Calculated properties

We ran r²SCAN-D4//ωB97X-D3(BJ) on the gas-phase dissociative electron attachment e⁻ + CH2(SiMe3)2 → (CH3)3SiCHSi(CH3)3⁻ + H (parent molecule: bis(trimethylsilyl)methane) (remark: not checked against measurements) and found that its thermochemical onset at 0 K is 2.62 eV.

When an isolated neutral Cr–Pt atom pair (lowest state found, head-on (180° c.m. scattering), c.m. energies) is calculated with scalar-relativistic PBE0 (remark: not checked against measurements; lacks spin-orbit coupling, which matters here), the minimum approach distance at an energy of 1 eV is 1.765 angstrom, the minimum approach distance at an energy of 3 eV is 1.679 angstrom, the minimum approach distance at an energy of 10 eV is 1.516 angstrom, the minimum approach distance at an energy of 30 eV is 1.314 angstrom and the minimum approach distance at an energy of 100 eV is 1.074 angstrom.

When cleavage of chlorine from surface-bound SiHCl<sub>2</sub>, with SiHCl and Cl both staying adsorbed, on CoSi<sub>2</sub>(111) terminated by silicon is calculated with harmonic transition-state theory on rev-vdW-DF2 (remark: this method missed its lab check on barriers), the log10(k<sub>f</sub>/s⁻¹) at 200 °C is 10.3, the log10(k<sub>f</sub>/s⁻¹) at 300 °C is 10.7, the log10(k<sub>f</sub>/s⁻¹) at 400 °C is 11.0 and the log10 of the reverse reaction rate per site in s⁻¹ at unit coverages and 300 °C is 10.5.

We ran RPBE//r²SCAN+rVV10 on the reaction SiH2* → SiH* + H* (decomposition of an adsorbed fragment; the group's H moves to a surface Si atom that is two bonds from its site) bridging the two atoms of one dimer (Si and Si) on otherwise clean Si(001)-2×1, with one Ge atom in the nearest like top site that isn't bonded to the site (2.36 nm² cell) (remark: r2SCAN+rVV10 missed its lab check on barriers; the path was followed in a higher electronic state) and found that its forward activation energy is 1.04 eV and its activation energy for the back reaction is 0.83 eV.

When an O atom (neighbours Ga at 1.83 Å (which has 4 O), Zn at 1.90 Å (3 O), In at 2.07 Å (6 O); 2.95 Å from the defect) at an O vacancy holding one H (charge -1; as H on metal; the missing O was bonded to 2 Ga and 2 Zn; nearest metals Ga at 1.8 Å, Zn at 2.5 Å, Ga at 2.9 Å, In at 3.3 Å and Zn at 3.5 Å) in amorphous InGaZnO4 of low density (5.24 g/cm³) is calculated with DFT-r2SCAN (remark: not checked against measurements; a learned potential made the glass; it may ionize in a larger cell; metals trap two of the electrons, and in HSE06 such forms are almost never as stable as charge +1; includes a lasting rearrangement of the glass; without the cell's charged background, about 0.2 eV higher per unit of positive charge; with the core hole its sign may differ), the initial-state O 1s core-level binding energy shift relative to the O average in the defect-free film is -0.48 eV and the defect-induced initial-state shift in the O 1s binding energy of the same atom is -0.39 eV.

We ran DFT-HSE06 on a Ta dopant on a Hf site in monoclinic hafnium(IV) oxide (charge 0, spin 1/2, about C1 symmetry, nucleus: Ta with 7 O at 2.01 to 2.22 Å, part of the defect and with the most spin) (remark: transition-metal guests' couplings missed their lab check; the orbital term is left out, and may be large; the isotropic part lacks core polarization; in a test radical the isotropic part was over 25% off the all-electron value) and found that its tantalum-181 axial hyperfine constant (A∥ − a)/2 is 77.0 MHz.

We ran DFT-PBEsol on interstitial In in Si2N2O (Cmc21) (in the lowest form on its migration path) (remark: not checked against measurements) and found that its lowest of the three principal elastic dipole components, charge +1, Fermi level pinned to the VBM (positive = lattice dilation) is 6.5 eV, its P<sub>2</sub> (principal elastic dipole components ordered P<sub>1</sub> ≤ P<sub>2</sub> ≤ P<sub>3</sub>, positive = expansive), q = +1, E<sub>F</sub> = E<sub>VBM</sub> is 7.6 eV and its largest principal value of the elastic dipole tensor in charge state +1 with the Fermi level at the VBM (positive for lattice expansion) is 12.4 eV.

We ran LAK + Boltzmann transport on CsCl-type RhAl(110) roughened by a two-layer-high mound of about one monolayer of its own atoms (100 Å² surface cell) (remark: the same calculation in r2SCAN missed its lab check on pure metals; a wider cell would probably scatter more) and found that its fraction of drift momentum lost in surface scattering, 1 - p (0 if specular) is 0.385, its direction-averaged (ρ − ρ<sub>bulk</sub>)·d per surface of a thick film is 11.28 μΩ cm nm, its thickness-normalised excess resistivity Δρ·d for one surface of a thick film, current in the [001] direction is 12.78 μΩ cm nm and its thickness-normalised excess resistivity Δρ·d for one surface of a thick film, current in the [1-10] direction is 9.95 μΩ cm nm.

We ran RPBE-D3//r²SCAN+rVV10 on pyrrole adsorbed on amorphous SiO2 with 4.1 Si-CH3 per nm² (molecular adsorption, coverage 0.69 nm⁻²) (remark: not checked against measurements; one small patch, and a learned potential made the glass) and found that its adsorption energy, defined as E(adsorbate/surface) − E(surface) − E(free adsorbate) is -0.65 eV.

We ran PBE0-D3(BJ) on the gas-phase reaction Nb(OtBu)5 + H2O → Nb(OH)(OtBu)4 + tBuOH (remark: not checked against measurements) and found that its reaction enthalpy at 298 K is 2.3 kJ/mol and its molar reaction entropy Δ_rS_m at 298 K and 1 bar is 41 J/(mol K).

When the metal atom (of those within 4 Å) whose 1s level changes most at an O vacancy (charge +2) in amorphous Ga-Zn oxide (Ga:Zn = 2:1) is calculated with LAK ΔSCF on r²SCAN geometries (remark: not checked against measurements; a learned potential made the glass; some sites include a lasting rearrangement of the glass), the intersite spread in the chemical shift of the Zn 2p photoelectron binding energy (1σ, restricted to the 4 sites where that atom is Zn) is 0.44 eV.

When the transformation of CH<sub>3</sub>C(O)OOH plus GeH(OH)(SiH<sub>3</sub>)<sub>2</sub> into CH<sub>3</sub>COOH plus GeH(OH)(SiH<sub>3</sub>)(OSiH<sub>3</sub>) under aqueous conditions (1 mol dm⁻³ in pure water, undissociated forms, no explicit solvent) is calculated with ωB97M-V/C-PCM//B3LYP-D4 (remark: checked against only a few measurements), the Gibbs free energy of reaction at 25 °C is -447.9 kJ/mol.